[HSE06-D3(BJ)//r2SCAN+rVV10] amorphous SiO2 with 4.1 OH per nm², reaction [C5H9O2]* + Ru(EtCp)2 → EtCp* + [C5H9O2]Ru(EtCp) (Ru(EtCp)2 = bis(ethylcyclopentadienyl)ruthenium) at a full inhibitor layer of pivalic acid (bound by tBuCOOH + OH* → C5H9O2* + H2O; 2.8 per nm²), 1.45 nm² cell (remark: not checked against measurements; from a constrained structure, not a true saddle; one patch of a glass that a learned potential made; the slab has a lower form): apparent activation energy relative to the separated reactants = 4.33 eV, barrier height measured from the adsorbed state = 4.98 eV